tetragonal ordered Ge0.5Si2.5N4 (I-4), under biaxial strain of -1% in the (110) plane by GFN1-xTB (tight binding) → cell volume per atom 10.5 A^3/atom
cubic Fe7Co (Im-3m) by GGA-PBE → cell parameter a 5.698 Å, mass density 8.075 g/cm3, mean nearest-neighbour distance 2.467 Å
orthorhombic TiVGe2 (Pmmm), pressurized to 4.5 GPa by GGA-PBE → electronic density of states near the Fermi level (within about 0.2 eV) 0.726 states/eV per atom
tetragonal NiCu2Be (P4/mmm) by PW91 → cell volume per atom 10.7 A^3/atom
zinc-blende GaBi (F-43m), at 4 GPa by LDA → cell volume per atom 28.4 A^3/atom
Ni3Cu4 (I4/mmm) by vdW-DF-C09 (remark: doubtful: it includes the strain energy of another functional's geometry) → formation enthalpy 0.02 eV atom⁻¹
trigonal FeWS3Se (P3m1), pressurized to 0.5 GPa by LDA → electronic density of states near the Fermi level (within about 0.2 eV) 0.529 states/eV per atom, DOS spin polarization near EF -40.37 %, maximum site-projected spin moment 1.443 μ_B
rhombohedral ordered Sc0.75Al0.25N (R-3m), under biaxial strain of +1.5% in the (10-10) plane by GGA-PBEsol → cell volume per atom 10.7 A^3/atom
Zn5S3Se2 (R3m), -2% uniaxial strain along [1-100] by Stillinger-Weber (force field) → strain energy per atom 2.201 meV/atom, tension-positive uniaxial stress -1.673 GPa
HfPtSe4 (C2/m), -1.6% biaxial strain in the (100) plane by rev-vdW-DF2 → electronic density of states near the Fermi level (within about 0.2 eV) 0.156 states/eV per atom, strain energy per atom 4.337 meV/atom, mean in-plane stress (negative in compression) -1.787 GPa
VMnFe4 (P-6m2) by GGA-PBE (remark: doubtful) → electronic density of states near the Fermi level (within about 0.4 eV) 1.315 states/eV per atom, DOS spin polarization near EF -1.68 %, maximum site-projected spin moment 2.932 μ_B
monoclinic SnPO3 (C2/m) by rev-vdW-DF2 → directionally averaged hole effective mass (harmonic mean) 1.316 m_0